Simulation summary

ZrRh2Pt (P4/mmm) by r²SCAN => shear modulus 129 GPa, Young's modulus 327 GPa, Poisson ratio 0.27, density 13.2 g/cm³, hydrostatic bulk modulus 237 GPa, universal anisotropy index 0.26
YRhIn4Ga (#123) by r²SCAN => shear modulus 41.2 GPa, Young's modulus 106 GPa, Poisson ratio 0.28, density 7.80 g/cm³, hydrostatic bulk modulus 80.0 GPa, universal anisotropy index 0.16
SrLaRh2Al4 (#38) by r²SCAN => shear modulus 37.7 GPa, Young's modulus 96.0 GPa, Poisson ratio 0.27, density 5.30 g/cm³, hydrostatic bulk modulus 65.6 GPa, universal anisotropy index 0.81
BaBiO2Cl (#63) by r²SCAN => shear modulus 20.9 GPa, Young's modulus 53.8 GPa, Poisson ratio 0.29, density 6.22 g/cm³, hydrostatic bulk modulus 38.9 GPa, universal anisotropy index 1.2
Ni2SnSb (P-6m2) by r²SCAN => shear modulus 59.7 GPa, Young's modulus 155 GPa, Poisson ratio 0.30, density 8.74 g/cm³, hydrostatic bulk modulus 128 GPa, universal anisotropy index 0.40
YHf4Ru5 (#123) by r²SCAN => shear modulus 94.4 GPa, Young's modulus 242 GPa, Poisson ratio 0.28, density 12.5 g/cm³, hydrostatic bulk modulus 185 GPa, universal anisotropy index 0.38
LaPd2ZnAl (#129) by r²SCAN => shear modulus 16.7 GPa, Young's modulus 47.5 GPa, Poisson ratio 0.42, density 7.53 g/cm³, hydrostatic bulk modulus 99.2 GPa, universal anisotropy index 1.0
Ti8Al3 (#12) by r²SCAN => shear modulus 64.0 GPa, Young's modulus 161 GPa, Poisson ratio 0.26, density 4.18 g/cm³, hydrostatic bulk modulus 111 GPa, universal anisotropy index 1.4
K2NaH2IO6·4H2O (P-1) by r2SCAN+rVV10 => shear modulus 12.3 GPa, Young's modulus 33.0 GPa, Poisson ratio 0.34, density 2.76 g/cm³, hydrostatic bulk modulus 32.4 GPa, universal anisotropy index 1.7
Cs2AgCeBr6 (#225) by r2SCAN+U => shear modulus 8.2 GPa, Young's modulus 22.1 GPa, Poisson ratio 0.34, density 4.37 g/cm³, hydrostatic bulk modulus 23.2 GPa, universal anisotropy index 0.19
MoIr3 (P63/mmc) by r²SCAN => shear modulus 203 GPa, Young's modulus 514 GPa, Poisson ratio 0.27, density 19.4 g/cm³, hydrostatic bulk modulus 366 GPa, universal anisotropy index 0.09
CrTa2SeS5 (#8) by r2SCAN+rVV10 => shear modulus 26.8 GPa, Young's modulus 67.3 GPa, Poisson ratio 0.26, density 6.17 g/cm³, hydrostatic bulk modulus 34.8 GPa, universal anisotropy index 4.8
Sn4S5 (I4/m) by r2SCAN+rVV10 => shear modulus 22.4 GPa, Young's modulus 59.0 GPa, Poisson ratio 0.32, density 4.87 g/cm³, hydrostatic bulk modulus 54.2 GPa, universal anisotropy index 1.6
La2Pd6As3 (P-62m) by r²SCAN => shear modulus 39.6 GPa, Young's modulus 107 GPa, Poisson ratio 0.35, density 8.91 g/cm³, hydrostatic bulk modulus 117 GPa, universal anisotropy index 0.02
Tb2FeGa8 (#123) by r²SCAN => shear modulus 53.0 GPa, Young's modulus 130 GPa, Poisson ratio 0.23, density 7.80 g/cm³, hydrostatic bulk modulus 79.3 GPa, universal anisotropy index 0.05
PtGe2 (#2) by r²SCAN => shear modulus 46.0 GPa, Young's modulus 121 GPa, Poisson ratio 0.32, density 10.5 g/cm³, hydrostatic bulk modulus 107 GPa, universal anisotropy index 1.4